DFT results

| compound | theory | E − E_initial [eV] |
|---|---|---|
| Si: the Si(001) surface with 1 Cl and 2 H added, structure 60e30d | PBEsol | -5.88 |
| HfO2: the (−111) surface of monoclinic HfO2 with 2 Cl, 2 F and 2 H added, structure b3480a | r²SCAN | -3.09 |